Computed values

ZnBaNa2 [Fm-3m] / a learned potential / height above the crystal of the lowest other structure that a search finds, as a learned potential alone relaxes both: -161 meV per atom